First-principles data

DFT-r2SCAN run on Mg₃TaIr₄ intermetallic in P4/mmm finished: formation energy = -0.6 eV/atom
DFT-r2SCAN run on La₅Pt₂ intermetallic in C2/c finished: formation energy = -0.8 eV/atom
DFT-r2SCAN run on Fe₃Ni₁₂Zn intermetallic in P4/mmm finished: formation energy = -0.1 eV/atom
r²SCAN0 run on Sr₃SiO₅ in I4/mcm finished: formation energy = -3.2 eV/atom
r²SCAN+U run on ZnCo2O4 in Fd-3m finished: formation energy = -1.4 eV/atom
DFT-r2SCAN run on Ca3Rh4Ge4 in I-43m finished: formation energy = -0.8 eV/atom
r²SCAN+rVV10 run on Y₄ZnTe₃ (yttrium zinc telluride) in Cmmm finished: formation energy = -1.3 eV/atom
DFT-r2SCAN run on NaScS2 in R-3m finished: formation energy = -2.0 eV/atom
vdW-DF-cx run on Na₃HgF₆ (sodium mercury fluoride) in R3 finished: formation energy = -2.1 eV/atom
r²SCAN+rVV10 run on CdIn2Se4 in P-42m finished: formation energy = -0.7 eV/atom
DFT-r2SCAN run on Ta₄GeC₂ in Cmcm finished: formation energy = -0.6 eV/atom
r²SCANh run on baddeleyite (ZrO₂) finished: formation energy = -3.8 eV/atom [experiment: formation enthalpy -1100 kJ/mol (monoclinic, 298 K)]
DFT-r2SCAN run on MnCaPF in P4/nmm finished: formation energy = -2.2 eV/atom
r²SCAN+rVV10 run on diamond cubic Sn finished: formation energy = 0.0 eV/atom [experiment: formation enthalpy -2.1 kJ/mol (grey, relative to white Sn)]
DFT-r2SCAN run on ThSc₂Co₉ intermetallic in R-3m finished: formation energy = -0.2 eV/atom
DFT-HSE06 run on stannite HgCu₂GeS₄ finished: formation energy = -0.4 eV/atom
DFT-HSE06 run on RaSn₃O₄ (radium tin oxide) in P-62c finished: formation energy = -1.6 eV/atom
DFT-r2SCAN run on MnTi₃Se₆ (manganese titanium selenide) in R-3 finished: formation energy = -1.3 eV/atom
DFT-r2SCAN run on Ca4Ni2RuC5 in C2/m finished: formation energy = -0.2 eV/atom
DFT-PBEsol run on Pd3Ge4 in R-3m finished: formation energy = -0.3 eV/atom
r²SCAN+rVV10 run on BiHg2I2 in P-1 finished: formation energy = -0.3 eV/atom
DFT-r2SCAN run on Mn₂Ag₃Ba₄O₄Se₄ in Ibam finished: formation energy = -1.8 eV/atom
DFT-r2SCAN run on Ag2CdGeS4 in I-4 finished: formation energy = -0.4 eV/atom
DFT-r2SCAN run on AlTa₃O₉ (aluminum tantalum oxide) in Pmc2₁ finished: formation energy = -3.0 eV/atom
DFT-r2SCAN run on MgZnS2 in P-4m2 finished: formation energy = -1.3 eV/atom
r²SCANh run on Zn₂Al₂S₅ (zinc aluminum sulfide) in P2₁ finished: formation energy = -1.2 eV/atom
DFT-r2SCAN run on Rb₂PbCl₆ (rubidium lead chloride) in Fm-3m finished: formation energy = -1.6 eV/atom [experiment: formation enthalpy -1293 kJ/mol, or -1.489 eV/atom (single crystal, 298 K)]
HSEsol run on Tl₂SeBr₄ in I4/mmm finished: formation energy = -0.5 eV/atom
rev-vdW-DF2 run on YHfGa₆ intermetallic in P4/mmm finished: formation energy = -0.5 eV/atom
r²SCAN+rVV10 run on Ta2VSe6 in P-31m finished: formation energy = -0.9 eV/atom
DFT-r2SCAN run on LiZnPO4 in Pna21 finished: formation energy = -2.3 eV/atom
DFT-r2SCAN run on Y3CoO6 in Cmc21 finished: formation energy = -3.2 eV/atom